First-principles data

[PET-MAD-S 1.6 (machine-learned potential)] VWCO (space group R3m) (remark: doubtful: the cell is unstable against strain in DFT): elastic constant C11 = 198.8 GPa, elastic constant C12 = 199.9 GPa, elastic constant C13 = 164.9 GPa, elastic constant C33 = 274.8 GPa, elastic constant C44 = 3.12 GPa
[PET-OMat-S (machine-learned potential)] CaGeN2 (space group R-3m) (remark: doubtful: the cell is unstable against strain in DFT): elastic constant C11 = 59.06 GPa, elastic constant C12 = 45.76 GPa, elastic constant C13 = 40.41 GPa, elastic constant C33 = 204.1 GPa, elastic constant C44 = -76.53 GPa
[PBEsol] rhombohedral double perovskite Ba2BiTaO6 (remark: doubtful: the cell is unstable against strain in DFT): elastic constant C11 = 71.27 GPa, elastic constant C12 = 259.2 GPa, elastic constant C13 = 94.51 GPa, elastic constant C33 = 183.8 GPa, elastic constant C44 = -148.6 GPa
[PBEsol] In (space group R-3m): elastic constant C11 = 42.98 GPa, elastic constant C12 = 30.34 GPa, elastic constant C13 = 47.78 GPa, elastic constant C33 = 52.05 GPa, elastic constant C44 = 12.51 GPa, highest zone-centre vibration of the computed cell = 137.2 cm⁻¹
[PET-OMAD-S (machine-learned potential)] Al2 Pt1 Rh1 (space group P4/mmm): elastic constant C11 = 185.6 GPa, elastic constant C12 = 223.3 GPa, elastic constant C13 = 148.1 GPa, elastic constant C33 = 313.9 GPa, elastic constant C44 = 97.46 GPa